First-principles data

When Ru-99 Moessbauer spectrometry of lanthanum ruthenium selenide (La6RuSe5) in C2/m, No. 12 is calculated with r2SCAN+rVV10, the isomer shift against Ru metal (Ru) is 0.53 mm/s and the quadrupole coupling (Ru) is 0.06 mm/s.

When the 99Ru Mössbauer spectrum of RbSr2RuO5 in Immm is calculated with r2SCAN, the isomer shift against Ru metal (Ru) is 0.00 mm/s, the quadrupole coupling (Ru) is 0.74 mm/s, the field gradient Vzz (Ru) is 9.59 ×10²¹ V/m² and the field gradient's asymmetry (Ru) is 0.30.

We ran r2SCAN on Ru-99 Moessbauer spectrometry of barium iron ruthenium oxide (Ba3Fe2RuO9) in P63mc, No. 186 and found that its isomer shift against Ru metal (Ru) is 0.20 mm/s, its quadrupole coupling (Ru) is -0.40 mm/s, its field gradient Vzz (Ru) is -5.16 ×10²¹ V/m² and its field gradient's asymmetry (Ru) is 0.00.

We ran r2SCAN on Ru-99 Moessbauer spectrometry of V2RuPt2 intermetallic in C2/m, No. 12 and found that its isomer shift against Ru metal (Ru) is -0.11 mm/s, its quadrupole coupling (Ru) is -0.51 mm/s, its field gradient Vzz (Ru) is -6.61 ×10²¹ V/m² and its field gradient's asymmetry (Ru) is 0.84.

We ran r2SCAN on the 99Ru Mössbauer spectrum of CaLa2Ru in R3m and found that its isomer shift against Ru metal (Ru) is 0.33 mm/s, its quadrupole coupling (Ru) is -0.19 mm/s, its field gradient Vzz (Ru) is -2.46 ×10²¹ V/m² and its field gradient's asymmetry (Ru) is 0.00.

When Ru-99 Moessbauer spectrometry of ScRuPdAl intermetallic in P4mm, No. 99 is calculated with r2SCAN, the isomer shift against Ru metal (Ru) is -0.31 mm/s, the quadrupole coupling (Ru) is 0.21 mm/s, the field gradient Vzz (Ru) is 2.68 ×10²¹ V/m² and the field gradient's asymmetry (Ru) is 0.00.

We ran r2SCAN on Ru-99 Moessbauer spectrometry of ruthenium silver arsenide (RuAgAs) in P4/nmm, No. 129 and found that its isomer shift against Ru metal (Ru) is -0.58 mm/s, its quadrupole coupling (Ru) is 0.14 mm/s, its field gradient Vzz (Ru) is 1.84 ×10²¹ V/m² and its field gradient's asymmetry (Ru) is 0.00.

We ran r2SCAN on Ru-99 Moessbauer spectrometry of Y8RuPd2 intermetallic in C2/m, No. 12 and found that its isomer shift against Ru metal (Ru) is 0.10 mm/s, its quadrupole coupling (Ru) is -0.37 mm/s, its field gradient Vzz (Ru) is -4.78 ×10²¹ V/m² and its field gradient's asymmetry (Ru) is 0.28.

When the 99Ru Mössbauer spectrum of NiRuZnSn in F-43m is calculated with r2SCAN, the isomer shift against Ru metal (Ru) is -0.64 mm/s and the quadrupole coupling (Ru) is 0.00 mm/s.

We ran r2SCAN on Ru-99 Moessbauer spectrometry of vanadium manganese ruthenium germanide (VMnRuGe) in F-43m, No. 216 and found that its isomer shift against Ru metal (Ru) is -0.28 mm/s and its quadrupole coupling (Ru) is 0.00 mm/s.

When the 99Ru Mössbauer spectrum of Sc6RuGe2 in P-62m is calculated with r2SCAN, the isomer shift against Ru metal (Ru) is 0.30 mm/s, the quadrupole coupling (Ru) is 0.52 mm/s, the field gradient Vzz (Ru) is 6.73 ×10²¹ V/m² and the field gradient's asymmetry (Ru) is 0.00.

We ran r2SCAN on Ru-99 Moessbauer spectrometry of scandium ruthenium boride (Sc3RuB7) in Cmcm, No. 63 and found that its isomer shift against Ru metal (Ru) is -0.09 mm/s, its quadrupole coupling (Ru) is -0.11 mm/s, its field gradient Vzz (Ru) is -1.37 ×10²¹ V/m² and its field gradient's asymmetry (Ru) is 0.75.

When Ru-99 Moessbauer spectrometry of bismuth ruthenium oxide (BiRu2O6) in P-31m, No. 162 is calculated with r2SCAN, the isomer shift against Ru metal (Ru) is -0.15 mm/s, the quadrupole coupling (Ru) is 0.20 mm/s, the field gradient Vzz (Ru) is 2.61 ×10²¹ V/m² and the field gradient's asymmetry (Ru) is 0.00.

When the 99Ru Mössbauer spectrum of ScNiRu2C in P4/mmm is calculated with r2SCAN, the isomer shift against Ru metal (Ru) is -0.31 mm/s, the quadrupole coupling (Ru) is 0.61 mm/s, the field gradient Vzz (Ru) is 7.93 ×10²¹ V/m² and the field gradient's asymmetry (Ru) is 0.48.

When the 99Ru Mössbauer spectrum of CuRuO4 in P21/c is calculated with r2SCAN, the isomer shift against Ru metal (Ru) is 0.19 mm/s, the quadrupole coupling (Ru) is -0.95 mm/s, the field gradient Vzz (Ru) is -12.3 ×10²¹ V/m² and the field gradient's asymmetry (Ru) is 0.97.

When Ru-99 Moessbauer spectrometry of Hf2FeRu intermetallic in P4/mmm, No. 123 is calculated with r2SCAN, the isomer shift against Ru metal (Ru) is -0.05 mm/s and the quadrupole coupling (Ru) is 0.03 mm/s.

When Ru-99 Moessbauer spectrometry of VWMoRu intermetallic in F-43m, No. 216 is calculated with r2SCAN, the isomer shift against Ru metal (Ru) is 0.08 mm/s and the quadrupole coupling (Ru) is 0.00 mm/s.

When Ru-99 Moessbauer spectrometry of Sc4RuPt3 intermetallic in I4/mmm, No. 139 is calculated with r2SCAN, the isomer shift against Ru metal (Ru) is -0.20 mm/s, the quadrupole coupling (Ru) is 0.01 mm/s, the field gradient Vzz (Ru) is 0.098 ×10²¹ V/m² and the field gradient's asymmetry (Ru) is 0.00.

We ran r2SCAN on the 99Ru Mössbauer spectrum of Zr2CoRu in P4/mmm and found that its isomer shift against Ru metal (Ru) is 0.13 mm/s, its quadrupole coupling (Ru) is -0.03 mm/s, its field gradient Vzz (Ru) is -0.38 ×10²¹ V/m² and its field gradient's asymmetry (Ru) is 0.00.

When Ru-99 Moessbauer spectrometry of Sc2Ru2Ga intermetallic in P4/mbm, No. 127 is calculated with r2SCAN, the isomer shift against Ru metal (Ru) is -0.13 mm/s, the quadrupole coupling (Ru) is 0.57 mm/s, the field gradient Vzz (Ru) is 7.39 ×10²¹ V/m² and the field gradient's asymmetry (Ru) is 0.55.

When Ru-99 Moessbauer spectrometry of calcium ruthenium zinc carbide (CaRu2Zn2C) in P4/mmm, No. 123 is calculated with r2SCAN, the isomer shift against Ru metal (Ru) is -0.32 mm/s, the quadrupole coupling (Ru) is 0.89 mm/s, the field gradient Vzz (Ru) is 11.5 ×10²¹ V/m² and the field gradient's asymmetry (Ru) is 0.18.

When the 99Ru Mössbauer spectrum of Sc2RuZn in P4/mmm is calculated with r2SCAN, the isomer shift against Ru metal (Ru) is -0.03 mm/s, the quadrupole coupling (Ru) is 0.46 mm/s, the field gradient Vzz (Ru) is 5.89 ×10²¹ V/m² and the field gradient's asymmetry (Ru) is 0.00.

When Ru-99 Moessbauer spectrometry of CmRuCu in Imma, No. 74 is calculated with r2SCAN, the isomer shift against Ru metal (Ru) is 0.01 mm/s, the quadrupole coupling (Ru) is -0.39 mm/s, the field gradient Vzz (Ru) is -5.01 ×10²¹ V/m² and the field gradient's asymmetry (Ru) is 0.11.

When Ru-99 Moessbauer spectrometry of Sc4RuRh intermetallic in P4/mmm, No. 123 is calculated with r2SCAN, the isomer shift against Ru metal (Ru) is 0.01 mm/s, the quadrupole coupling (Ru) is 0.52 mm/s, the field gradient Vzz (Ru) is 6.77 ×10²¹ V/m² and the field gradient's asymmetry (Ru) is 0.00.